Relaxed structures from a DFT study of interstitial H in amorphous In-Sn-Zn oxide (In:Sn:Zn = 4:1:1)

They can include metastable forms and reference structures, such as a clean host or a free molecule. Learned potentials proposed many of the starting structures, and made any amorphous part.

A periodic cell (HIn40O90Sn10Zn10, charge -1), relaxed in r2SCAN:
151
Lattice="12.4089 0 0 0 12.4089 0 0 0 12.4089" pbc="T T T"
O 5.322 10.637 0.093
O 8.145 5.886 0.229
In 11.406 1.252 0.28
In 9.75 4.407 0.348
O 1.726 2.321 0.511
In 5.008 0.269 0.797
In 5.367 8.401 0.83
O 7.219 0.488 0.856
In 0.889 10.876 0.853
O 11.494 3.289 1.09
In 3.358 3.622 1.117
O 1.711 4.975 1.207
Zn 8.611 7.684 1.234
Sn 2.202 7.976 1.286
O 2.85 11.708 1.416
O 9.947 10.381 1.504
O 6.404 3.437 1.598
O 10.631 7.22 1.592
In 7.609 11.007 1.725
O 0.005 0.156 1.827
In 8.143 2.1 1.801
O 5.603 6.554 1.813
O 10.044 1.251 1.979
O 4.101 1.807 1.956
O 3.773 9.029 2.018
O 7.225 8.96 1.976
O 0.708 9.17 2.079
In 1.974 1.015 2.212
In 7.204 5.284 2.208
O 9.128 4.112 2.359
O 5.661 11.655 2.708
Zn 10.428 11.961 2.83
In 11.111 8.895 2.88
O 2.309 6.852 3.047
In 11.485 2.555 3.1
O 3.647 4.317 3.141
O 8.375 6.734 3.062
In 3.697 10.825 3.165
In 1.5 4.753 3.299
O 1.246 2.534 3.533
In 5.353 2.889 3.454
In 4.419 6.289 3.47
In 10.144 5.756 3.637
O 8.463 11.605 3.628
O 7.254 1.789 3.762
O 11.801 4.449 3.984
O 6.091 4.871 4.059
In 7.309 8.3 4.104
O 11.372 10.736 4.057
O 2.136 12.242 4.063
O 11.717 7.211 4.179
O 9.54 8.652 4.305
O 2.397 9.426 4.405
O 5.11 7.961 4.505
O 10.599 1.518 4.677
In 6.528 11.941 4.691
Zn 2.409 1.605 4.903
O 4.385 1.788 4.882
In 1.316 7.571 4.851
In 0.842 10.784 5.037
In 8.693 2.518 5.094
O 9.144 4.561 5.123
O 4.655 10.952 5.101
In 9.387 10.458 5.244
O 1.609 5.455 5.327
O 7.311 9.947 5.53
Sn 3.99 9.167 5.716
In 7.177 5.125 5.817
O 7.476 7.115 5.851
Zn 10.787 7.934 5.944
O 0.187 8.925 6.148
In 12.22 4.677 6.178
O 6.852 3.085 6.293
O 0.421 12.328 6.435
O 2.838 7.664 6.523
Sn 11.123 1.058 6.619
O 9.846 11.847 6.629
In 4.716 2.603 6.712
O 6.693 0.188 6.776
O 2.577 1.901 6.842
O 12.294 2.709 6.901
O 4.514 4.718 6.917
O 10.979 6.183 6.916
O 2.48 10.534 6.878
O 9.416 2.136 7.044
Zn 2.822 5.749 7.072
O 9.569 8.944 7.199
In 7.394 8.511 7.343
O 5.174 9.198 7.334
Sn 2.164 12.363 7.548
Zn 1.415 9.03 7.656
O 1.188 4.959 7.942
Sn 9.329 5.278 7.895
In 7.493 1.841 7.965
In 5.586 11.197 7.958
O 4.025 0.171 8.238
In 1.455 2.925 8.378
In 9.066 11.477 8.514
O 10.958 0.589 8.656
O 5.585 2.632 8.658
In 5.533 5.082 8.713
O 6.348 7.144 8.732
O 7.43 10.15 8.734
O 10.854 4.255 8.848
Zn 10.291 8.447 8.929
In 4.36 8.079 9.043
O 1.148 0.737 9.085
O 8.411 3.496 9.099
O 2.179 8.125 9.214
O 3.814 6.056 9.312
O 9.214 6.804 9.284
O 0.676 10.354 9.252
O 8.537 0.859 9.578
In 12.257 5.564 9.581
In 10.165 2.374 9.661
H 7.825 3.982 9.746
O 10.323 10.315 9.746
O 3.031 2.55 9.767
O 4.536 9.978 9.806
O 6.132 12.239 9.81
Sn 4.674 1.264 9.906
Sn 11.975 11.869 9.937
O 11.835 7.623 9.955
O 6.786 4.928 10.335
Sn 1.006 8.87 10.613
O 1.307 4.625 10.714
In 7.686 6.834 10.687
In 6.458 10.207 10.724
O 11.878 2.254 10.883
In 1.825 1.436 11.084
In 2.99 5.722 11.204
O 3.605 0.261 11.331
Zn 7.565 0.636 11.282
O 6.386 8.221 11.42
Zn 3.645 10.709 11.403
O 10.518 12.226 11.443
O 5.781 1.785 11.519
O 11.137 5.461 11.62
O 0.696 12.16 11.582
O 9.415 8.281 11.779
O 8.056 10.929 11.831
In 6.399 3.7 11.923
O 4.372 4.339 11.932
O 11.848 9.536 11.94
Sn 9.93 10.313 11.852
O 2.173 9.674 12.024
O 8.526 2.843 12.082
O 0.9 7.331 12.14
Sn 11.26 7.402 12.104
Zn 0.459 4.104 12.397
O 3.573 7.309 12.367

A periodic cell (HIn40O90Sn10Zn10, charge -1), relaxed in HSE06:
151
Lattice="12.4089 0 0 0 12.4089 0 0 0 12.4089" pbc="T T T"
Zn 0.469 4.116 0.026
O 3.565 7.301 0.007
O 5.335 10.647 0.101
O 8.153 5.901 0.223
In 11.398 1.261 0.27
In 9.746 4.412 0.325
O 1.738 2.314 0.497
In 5.013 0.276 0.799
In 5.369 8.409 0.849
In 0.899 10.879 0.828
O 7.213 0.495 0.853
O 11.489 3.277 1.083
In 3.347 3.618 1.136
Zn 8.615 7.702 1.232
O 1.708 4.952 1.262
Sn 2.199 7.988 1.308
O 2.846 11.716 1.414
O 9.943 10.388 1.505
O 6.416 3.463 1.587
O 10.639 7.252 1.597
In 7.595 11.021 1.728
O 0.009 0.155 1.79
In 8.15 2.112 1.78
O 5.63 6.577 1.83
O 10.048 1.263 1.978
O 4.109 1.814 1.951
O 3.767 9.048 2.01
O 7.228 8.98 1.996
O 0.71 9.187 2.066
In 1.966 1.012 2.196
In 7.224 5.297 2.202
O 9.147 4.147 2.324
O 5.656 11.668 2.716
Zn 10.441 11.956 2.798
In 11.122 8.898 2.891
In 11.496 2.561 3.093
O 3.662 4.332 3.148
O 8.392 6.739 3.068
O 2.318 6.86 3.058
In 3.688 10.83 3.154
In 1.516 4.747 3.332
In 5.38 2.906 3.44
O 1.255 2.526 3.518
In 4.436 6.289 3.461
In 10.168 5.749 3.603
O 8.44 11.61 3.633
O 7.287 1.848 3.733
O 11.816 4.441 3.983
O 11.382 10.74 4.046
O 2.137 12.237 4.043
O 6.114 4.88 4.055
In 7.319 8.29 4.104
O 11.718 7.207 4.166
O 9.555 8.665 4.32
O 2.386 9.422 4.406
O 5.1 7.959 4.493
O 10.617 1.531 4.676
In 6.514 11.88 4.702
In 1.306 7.572 4.849
Zn 2.434 1.589 4.887
O 4.393 1.851 4.877
In 0.846 10.787 5.034
In 8.71 2.512 5.082
O 9.174 4.54 5.069
O 4.641 10.921 5.072
In 9.383 10.473 5.219
O 1.577 5.459 5.346
O 7.319 9.933 5.52
Sn 3.982 9.149 5.697
In 7.261 5.124 5.78
O 7.427 7.12 5.852
Zn 10.779 7.934 5.953
O 0.183 8.921 6.133
In 12.196 4.669 6.19
O 6.866 3.107 6.295
O 0.422 12.337 6.417
O 2.835 7.661 6.514
Sn 11.123 1.042 6.608
O 9.859 11.818 6.629
In 4.735 2.642 6.697
O 6.663 0.168 6.761
O 2.595 1.862 6.837
O 12.275 2.705 6.91
O 10.965 6.168 6.91
O 2.451 10.547 6.856
O 9.408 2.097 7.022
O 4.474 4.714 6.977
Zn 2.784 5.747 7.074
O 9.552 8.914 7.229
In 7.392 8.513 7.339
O 5.148 9.216 7.322
Sn 2.153 12.354 7.551
Zn 1.395 9.053 7.652
In 7.487 1.825 7.942
Sn 9.319 5.303 7.922
O 1.173 4.922 7.968
In 5.585 11.193 7.983
O 3.989 0.106 8.29
In 1.468 2.891 8.342
In 9.072 11.452 8.506
O 10.964 0.574 8.643
O 5.576 2.571 8.627
In 5.533 5.136 8.708
O 6.338 7.17 8.737
O 7.421 10.151 8.726
O 10.826 4.275 8.877
In 4.338 8.1 9.015
Zn 10.274 8.438 8.97
O 1.139 0.732 9.073
O 8.402 3.452 9.1
O 2.172 8.159 9.21
O 9.204 6.796 9.332
O 0.642 10.349 9.262
O 3.831 6.095 9.355
O 8.534 0.83 9.542
In 10.164 2.356 9.619
In 12.257 5.535 9.621
H 7.823 3.931 9.741
O 3.016 2.527 9.753
O 4.567 9.951 9.828
O 10.31 10.318 9.758
O 6.121 12.22 9.825
Sn 4.668 1.247 9.895
Sn 11.967 11.871 9.94
O 11.849 7.603 9.974
O 6.766 4.916 10.325
Sn 0.999 8.871 10.616
In 7.663 6.815 10.702
In 6.472 10.191 10.738
O 1.32 4.672 10.767
O 11.84 2.238 10.866
In 1.833 1.424 11.079
In 3.016 5.733 11.228
O 3.615 0.27 11.338
Zn 7.546 0.618 11.256
Zn 3.661 10.712 11.405
O 5.781 1.789 11.491
O 6.426 8.227 11.467
O 10.533 12.215 11.45
O 0.703 12.163 11.56
O 11.143 5.479 11.655
O 9.443 8.3 11.791
O 8.064 10.931 11.833
In 6.381 3.691 11.917
O 11.852 9.549 11.931
Sn 9.934 10.318 11.861
O 4.364 4.341 11.966
O 2.175 9.681 12.002
O 8.508 2.864 12.094
Sn 11.269 7.418 12.118
O 0.897 7.361 12.17

A periodic cell (In40O90Sn10Zn10), relaxed in r2SCAN:
150
Lattice="12.4089 0 0 0 12.4089 0 0 0 12.4089" pbc="T T T"
O 5.357 10.584 0.111
In 11.221 1.344 0.269
O 8.275 5.861 0.312
O 1.716 2.24 0.51
In 9.823 4.401 0.45
In 5.022 0.228 0.804
O 7.232 0.471 0.825
In 5.433 8.35 0.816
In 0.861 10.851 0.817
In 3.268 3.578 1.09
O 1.625 4.929 1.132
O 11.541 3.317 1.165
Sn 2.244 7.985 1.215
Zn 8.657 7.675 1.26
O 2.844 11.662 1.421
O 6.522 3.391 1.496
O 9.944 10.348 1.47
O 10.643 7.244 1.567
O 12.378 0.141 1.721
O 5.641 6.449 1.699
In 7.613 10.954 1.727
In 8.164 2.023 1.823
O 4.123 1.791 1.921
O 3.85 8.943 2.041
O 7.272 8.889 2.027
O 0.743 9.14 2.046
O 10.046 1.207 2.076
In 1.933 0.964 2.216
In 7.259 5.233 2.2
O 9.145 4.001 2.514
O 5.689 11.644 2.707
Zn 10.483 11.874 2.786
In 11.167 8.857 2.881
O 2.323 6.829 2.975
In 11.453 2.555 3.136
O 3.619 4.285 3.069
In 1.47 4.755 3.239
O 8.402 6.642 3.153
In 3.72 10.795 3.157
In 4.413 6.251 3.328
O 1.197 2.521 3.516
In 5.329 2.799 3.453
O 7.255 1.744 3.717
O 8.473 11.508 3.659
In 10.13 5.749 3.851
O 6.061 4.808 3.95
O 11.781 4.446 4.051
O 11.418 10.7 4.061
O 2.139 12.224 4.06
O 11.772 7.183 4.203
In 7.439 8.189 4.212
O 9.598 8.615 4.3
O 2.505 9.384 4.418
O 5.277 7.714 4.6
In 6.605 11.865 4.719
O 10.557 1.665 4.768
In 1.404 7.546 4.835
Zn 2.283 1.621 4.924
O 4.222 1.822 4.88
In 8.631 2.622 5.067
In 0.893 10.796 5.086
O 4.747 10.851 5.065
O 1.684 5.433 5.278
In 9.453 10.418 5.307
O 9.14 4.66 5.484
O 7.373 9.79 5.599
Sn 4.127 9.05 5.665
In 6.673 5.071 5.888
Zn 10.928 7.968 5.947
O 6.62 2.901 5.999
O 0.287 8.913 6.12
In 12.341 4.643 6.161
O 7.777 6.836 6.163
O 0.386 0.06 6.375
O 2.9 7.657 6.533
O 9.844 11.894 6.647
Sn 11.051 1.147 6.693
In 4.547 2.65 6.713
O 6.813 0.084 6.824
O 2.423 10.65 6.838
O 2.454 2.043 6.895
O 4.654 4.814 6.862
O 11.055 6.164 6.941
O 9.294 2.212 7.045
O 9.691 8.982 7.105
O 12.159 2.803 7.156
Zn 2.889 5.789 7.221
O 5.195 9.179 7.342
Sn 2.133 0.064 7.52
Sn 9.253 5.466 7.544
In 7.503 8.461 7.46
Zn 1.499 9.08 7.646
In 7.377 2.032 7.821
O 7.537 4.513 7.84
O 1.147 5.015 7.93
In 5.571 11.178 7.969
O 4.04 0.235 8.171
In 8.935 11.694 8.509
O 5.513 2.671 8.637
In 1.371 3.005 8.604
O 10.844 0.658 8.735
O 7.466 10.173 8.742
In 5.682 5.076 8.813
O 6.314 7.189 8.826
O 10.347 4.333 8.95
Zn 10.346 8.569 8.875
O 9.058 6.981 8.954
In 4.372 8.053 9.042
O 1.09 0.698 9.082
O 3.81 5.969 9.23
O 2.215 8.117 9.215
O 0.563 10.254 9.168
O 8.387 1.186 9.532
In 12.01 5.531 9.48
O 10.239 10.406 9.695
O 2.999 2.465 9.835
O 4.558 9.961 9.812
O 6.143 12.222 9.823
Sn 4.684 1.253 9.9
In 10.12 2.43 9.886
O 11.786 7.61 9.905
Sn 11.936 11.831 9.874
O 1.185 4.591 10.536
O 6.911 4.924 10.471
Sn 0.991 8.856 10.575
In 7.808 6.811 10.675
In 6.486 10.163 10.723
O 12.026 2.285 10.896
In 1.817 1.279 11.119
In 2.831 5.761 11.106
Zn 7.53 0.66 11.252
O 3.675 0.215 11.354
Zn 3.669 10.655 11.429
O 10.552 12.222 11.434
O 5.821 1.845 11.477
O 6.52 8.2 11.465
O 0.766 11.952 11.45
O 11.103 5.454 11.575
O 9.425 8.241 11.692
Sn 9.925 10.301 11.811
O 8.069 10.95 11.807
O 9.225 2.595 11.941
In 6.146 3.811 11.923
O 4.163 4.33 11.852
O 11.833 9.488 11.905
O 2.183 9.613 12.022
O 0.924 7.289 12.059
Sn 11.273 7.382 12.078
Zn 0.453 3.973 12.271
O 3.596 7.265 12.308
